Computed values

Crystal  System  Theory  Remark  Result
a-SiO2 slab with 4.1 surface OH per nm²  (tert-butyl)(dimethylamino)dimethylsilane adsorbed, 1.45 nm² cell, gas at 10 Pa  transition-state theory on HSE06-D3(BJ)//r2SCAN+rVV10  not checked against measurements; one patch of a glass that a learned potential made; the slab has a lower form  log₁₀ of the equilibrium fractional surface coverage of the undissociated molecule at 250 °C, reactions excluded -5.0
bare Ru(0001)  tricarbonyl(2,3-dimethylbutadiene)ruthenium adsorbed on a full inhibitor layer of trimethoxy(propyl)silane (bound by Si(nPr)(OMe)3 → SiC6H15O3* + ½ H2; 1.9 per nm²), 1.57 nm² cell, gas at 10 Pa  transition-state theory on optB88-vdW//r2SCAN+rVV10  not checked against measurements; with estimated vibrations  log₁₀ of the equilibrium fractional surface coverage of the undissociated molecule at 250 °C, reactions excluded -8.9
amorphous Si3N4 with 4.3×10¹⁴ cm⁻² NH2 and 4.3×10¹⁴ cm⁻² NH  HfCl4 adsorbed on a full inhibitor layer of butyltrihydroxysilane (bound by Si(nBu)(OH)3 + NH2* → SiC4H11O3* + NH3; 3.4 per nm²), 1.16 nm² cell, gas at 10 Pa  transition-state theory on HSE06-D3(BJ)//r2SCAN+rVV10  not checked against measurements; it binds more strongly between the inhibitors; one patch of a glass that a learned potential made; rates may be too high at low temperature; the slab has a lower form; with estimated vibrations  log₁₀ of the equilibrium fractional surface coverage of the undissociated molecule at 250 °C, reactions excluded -4.6
a-Al2O3 slab with 7.2 surface OH per nm²  Mo(CO)6 adsorbed on a full inhibitor layer of acetic acid (bound by AcOH + OH* → C2H3O2* + H2O; 5.4 per nm²), less one molecule per cell,, 1.11 nm² cell, gas at 10 Pa  transition-state theory on optB88-vdW//r2SCAN+rVV10  not checked against measurements; one patch of a glass that a learned potential made; the reference layer relaxed to a lower form; the slab has a lower form; with estimated vibrations  log₁₀ of the equilibrium fractional surface coverage of the undissociated molecule at 250 °C, reactions excluded -4.9
bare W(110)  HfI4 adsorbed on a full inhibitor layer of (dimethylamino)trimethylsilane (bound by SiMe3(NMe2) → SiC5H14N* + ½ H2; 2.0 per nm²), less one molecule per cell,, 1.48 nm² cell, gas at 10 Pa  transition-state theory on r2SCAN+rVV10  not checked against measurements; with estimated vibrations  log₁₀ of the equilibrium fractional surface coverage of the undissociated molecule at 250 °C, reactions excluded 0.0
bare (110) face of molybdenum  HfCl4 adsorbed on a full inhibitor layer of ethanol (bound by EtOH → C2H5O* + ½ H2; 5.9 per nm²), less one molecule per cell,, 1.54 nm² cell, gas at 10 Pa  transition-state theory on rev-vdW-DF2//r2SCAN+rVV10  not checked against measurements; it binds more strongly between the inhibitors; its electronic state is in doubt; rates may be too high at low temperature; the reference layer relaxed to a lower form; with estimated vibrations  log₁₀ of the equilibrium fractional surface coverage of the undissociated molecule at 250 °C, reactions excluded -10.3
TiN(111) with θ(O) = 1 at the next N sites and θ(H) = 1/3 on top of the O  tricarbonyl(trimethylenemethane)ruthenium adsorbed on a full inhibitor layer of trimethoxy(propyl)silane (bound by Si(nPr)(OMe)3 + H* → SiC5H13O2* + CH4O; 1.8 per nm²), less one molecule per cell,, 1.62 nm² cell, gas at 10 Pa  transition-state theory on rev-vdW-DF2//r2SCAN+rVV10  not checked against measurements; with estimated vibrations  log₁₀ of the equilibrium fractional surface coverage of the undissociated molecule at 250 °C, reactions excluded -7.9
a-HfO2 slab with 6.7 surface OH per nm²  tetrakis(ethylmethylamido)hafnium adsorbed on a full inhibitor layer of acetylacetone (enol) (bound by Hacac + OH* → C5H7O2* + H2O; 3.3 per nm²), 1.19 nm² cell, gas at 10 Pa  transition-state theory on optB88-vdW//r2SCAN+rVV10  not checked against measurements; crowded by its periodic images; one patch of a glass that a learned potential made; with estimated vibrations  log₁₀ of the equilibrium fractional surface coverage of the undissociated molecule at 250 °C, reactions excluded -7.1
bare Cu(111)  MoO2Cl2 adsorbed on a full inhibitor layer of ethanol (bound by EtOH → C2H5O* + ½ H2; 4.7 per nm²), less one molecule per cell,, 1.48 nm² cell, gas at 10 Pa  transition-state theory on r2SCAN+rVV10  not checked against measurements; a better pose may have been missed; the inhibitors move aside, over an unknown barrier; with estimated vibrations  log₁₀ of the equilibrium fractional surface coverage of the undissociated molecule at 400 °C, reactions excluded -0.2